DFT results

crystal & symmetry & system & method & remark & result \\
\hline
periclase (MgO) & - & $\mathrm{H_{i}}$ migration, path: the lowest for long-range travel, charge +1 & HSE06 & a rival form or path lies close; not checked against measurements & migration volume (positive if pressure raises the barrier) -0.5 Å³; slope of the migration barrier with tensile biaxial strain in the (001) plane (minimum over orientations) -25 meV/%; slope of the migration barrier with tensile biaxial strain in the (001) plane (maximum over orientations) 23 meV/%; slope of the migration barrier with tensile strain under uniaxial stress along [110] (minimum over orientations) -84 meV/%; slope of the migration barrier with tensile strain under uniaxial stress along [110] (maximum over orientations) 60 meV/% \\
Si2N2O & Cmc21 & H migration by the interstitial mechanism, path: the lowest for long-range travel along one line, charge -1 & PBEsol & a rival form or path lies close; not checked against measurements & migration volume (positive if pressure raises the barrier) -3.6 Å³; slope of the migration barrier with tensile biaxial strain in the (001) plane 66 meV/%; slope of the migration barrier with tensile strain under uniaxial stress along [100] 63 meV/% \\
MnP-type NiSi & - & vacancy-mediated silver diffusion on the nickel sublattice, path: the lowest for long-range travel & RPBE & a rival form or path lies close; not checked against measurements & migration volume (positive if pressure raises the barrier) 5.4 Å³; slope of the migration barrier with tensile biaxial strain in the (001) plane -17 meV/%; slope of the migration barrier with tensile strain under uniaxial stress along [100] 14 meV/% \\
rhombohedral LaAlO$_3$ & - & $\mathrm{H_{i}}$ migration, path: the lowest for long-range travel within one plane, charge -1 & HSE06 & rough, as the host's stress is far from linear; a rival form or path lies close; not checked against measurements & migration volume (positive if pressure raises the barrier) 6.2 Å³; slope of the migration barrier with tensile biaxial strain in the (001) plane -290 meV/%; slope of the migration barrier with tensile strain under uniaxial stress along [100] (minimum over orientations) -148 meV/%; slope of the migration barrier with tensile strain under uniaxial stress along [100] (maximum over orientations) 56 meV/% \\